Computed values

β-Si3N4(0001) (NH2 6.0 nm⁻², NH 6.0 nm⁻²) with an added HF loading of 1.3 nm⁻², recoil ejection of HF from the surface, kick along the outward normal to the group HF as a whole, which has no covalent bonds to the surface and whose F lies 0.94 Å below the highest atom, 1.50 nm² cell at 0 K, one trajectory after a recoil of 1.511 eV / r2SCAN molecular dynamics (remark: may be off, as the trajectory didn't conserve energy well) / potential energy gained by the system at time 139.16 fs 0.95 eV / potential energy gained by the system at time 165.68 fs 0.90 eV
amorphous mixed oxide of indium, gallium and zinc in the atomic proportions 2:1:3, Ga atom (bonded to 4 O at 1.82 to 1.89 Å), defect-free, quenched sample 4 / LAK on r2SCAN geometries (remark: such values missed their lab check; a learned potential made the glass) / ⁷¹Ga quadrupole coupling constant (C_Q) 18.3 MHz
gas-phase dissociative ionization e⁻ + NiMe2(cod) → NiMe(cod) + CH3⁺ + 2 e⁻, cod: 1,5-cyclooctadiene / ωB97M-V//ωB97X-D3(BJ) (remark: not checked against measurements) / 0 K thermochemical threshold energy 11.47 eV
bare Ru(0001), gain peak (mostly the C-H stretch of CH3 bonded to N; the 4th highest in wavenumber of 4 such) in the infrared difference spectrum (after less before, reacting groups only, field normal to the surface, 20 cm-1 line width) of the step Ta(NMe2)5 → Ta(NMe2)4* + NMe2*, 1.0 nm² cell / r2SCAN+rVV10 (remark: not checked against measurements; the product may have lower forms) / gain in integrated IR intensity per cell, taken as that of one line of matching height 29 km/mol
amorphous mixed oxide of indium, gallium and zinc in the atomic proportions 1:2:1, Zn atom (bonded to 5 O; to 4 O without the defect; 3.23 Å from the defect) at an O vacancy (charge 0; the missing O was bonded to 1 In, 1 Ga and 1 Zn; nearest metals In at 1.3 Å, Ga at 1.7 Å, Zn at 3.2 Å, In at 3.4 Å and Zn at 3.5 Å) / HSE06 on r2SCAN geometries (remark: such values missed their lab check; a learned potential made the glass; includes a lasting rearrangement of the glass) / C_Q (e²qQ/h) of ⁶⁷Zn 25.8 MHz
OH adsorbed on GaN(0001), Cl-terminated at θ = 3/4 with respect to top Ga, coverage 0.95 per nm², reacted: its O on 2 Ga, Cl came loose from the slab, and in the surface 3 Ga-Cl bonds opened / rev-vdW-DF2//r2SCAN+rVV10 (remark: not checked against measurements; the slab has an unscreened polarization field; other products may be lower) / energy change on reactive adsorption of the gas-phase molecule (negative if exothermic) -2.00 eV
a Ga vacancy near the interface of SiO2 on the polar faces of Al0.25Ga0.75N, 5.8 Å into the Al0.25Ga0.75N from interface 1, the metal face, (0001), of Al0.25Ga0.75N against SiO2, at a site bonded to 4 N / hybrid DFT (HSE06) (remark: one site in one model; a broken-symmetry spin state; this method missed its lab check) / effective Hubbard correlation energy U of the defect at charge 0 0.42 eV
PtCoO2 (space group R-3m), delafossite structure, in shear on (0001) along [01-10], other stresses relaxed / RPBE / shear stress (true) at 36.8% applied shear strain 24.7 GPa / shear stress (true) at 38.5% applied shear strain 13.1 GPa
amorphous SrTiO3, reaction Ti-O + NH3 → Ti-NH2 + H-O of one molecule with one Ti-O bond, at one 1.77 Å bond picked for a low transition state, with the attacked Ti bonded to 5 O, and the leaving O to 1 Ti and 3 Sr at angles of 91°, 100° and 147° to the bond / transition-state theory on r2SCAN+rVV10 (remark: not checked against measurements; a learned potential made the glass; other bonds change too; may be several orders of magnitude too high; the search is unsure in glasses with a metal; the attacked bond doesn't fully break; no tunnelling or back reaction) / base-10 logarithm of the per-bond reaction rate in s⁻¹ under equilibrium with the gas phase (p = 1 bar, T = 25 °C) -3.5
second transition state in the aqueous cleavage of the Si-O bond of Si-OH at a corner of the cage Si4O6, whose other corners bear H (a cluster model of SiO2) by F⁻, 3 further explicit waters, etchant at 1 mol/L, associative path; at this point: Si-O breaks and H transfer / B3LYP-D4/C-PCM / distance between the central Si and the leaving O 2.903 Å / abs(ν_imag) 50 1/cm
pristine Cu(100), Cl atom (in Cl5Si2; bonded to Si, and to Cu of the surface; Cl-Si 2.09 Å, Cl-surface Cu 2.60 Å) of reacted Si2Cl6 (split into Cl5Si2 (on Cu) and Cl (on Cu)), coverage 0.99 per nm² / r2SCAN on r2SCAN+rVV10 geometries (remark: other products may be lower) / Bader effective charge of chlorine in the ground state -0.73 e / final-state Bader charge of Cl, including the core-hole charge -0.09 e / increase in the adsorbate's Bader electron population with the core hole (an overestimate of the charge transfer) 0.53
CHCCHCHC* fragmentation step giving CHCHC* + CHC* on an Ir(100) slab / rev-vdW-DF2 (remark: not checked against measurements) / energy of reaction with all species adsorbed separately 0.35 eV
clean (001)-oriented monoclinic HfO2 surface, surface Hf atom (bonded to 6 O, and to O of the adsorbate; 1.2 Å below the adsorbate-free surface's top heavy atom) beside intact adsorbed CO2, coverage 0.95 per nm² / PBEsol ΔSCF on r2SCAN+rVV10 geometries (remark: its lab check passed, but had no case like this; the surface is metastable, as it has a lower form; its calibration, in a metal, may not carry over; less sure for a transition metal in a compound) / Hf 4f7/2 core-level binding energy (CLBE, from the surface's pre-adsorption vacuum level, aligned to one measured peak) 22.06 eV
Si3H8* → SiH3SiH2SiH2* + H* on NiSi(111) (Ni/Si-terminated) with 1.3 nm⁻² of preadsorbed N,N'-diisopropylacetamidinate, 1.54 nm² cell, iPr-amd: N,N'-diisopropylacetamidinate / harmonic transition-state theory on optB88-vdW//rev-vdW-DF2 (remark: the same calculation in rev-vdW-DF2 missed its lab check on clean surfaces' barriers; an adsorbed state may be short-lived; only a state on top of the layer, and a chemisorbed one may have been missed; it may split as it lands; getting through the layer probably has a higher barrier) / log10(kf/s⁻¹) at 200 °C 9.7 / log10(kf/s⁻¹) at 300 °C 10.0 / log10(kf/s⁻¹) at 400 °C 10.3
(110)-oriented silicon with hydrogen surface termination outside the reaction site, band of the bend of SiH bonded to three Si (8 modes per cell) beside the reacting site before the step BCl3(g) → BCl2* + Cl* (at two bonded surface atoms (bare Si and bare Si)), 1.3 nm² cell / r2SCAN+rVV10 / intensity-weighted ⟨ν̃_harm⟩ 630 1/cm / harmonic frequency ω of the deuterated analog (D for H) 475 1/cm
4H-SiC (space group P63mc), fluorine interstitial (F_i), 4H polytype, charge +1, no free-carrier scattering, averaged over directions / HSE06 (partly with r2SCAN force constants) + T-matrix and Boltzmann transport (remark: the same calculation in r2SCAN missed its lab check on dopants that give free carriers; the defect's scattering is probably a little low; rough, as an atom is too loosely held to be harmonic) / 300 K lattice thermal conductivity at a defect density of 1E17 cm-3 471 W/m-K / phonon thermal conductivity at 300 K and a defect density of 1 × 10¹⁸ cm⁻³ 464 W/m-K / κ_lat(300 K) at a defect concentration of 1×10¹⁹ cm⁻³ 415 W/m-K / lattice heat conductivity for 1 × 10²⁰ defects per cubic centimetre at 300 K 267 W/m-K / phonon thermal conductivity at 300 K and a defect density of 1 × 10²¹ cm⁻³ 114 W/m-K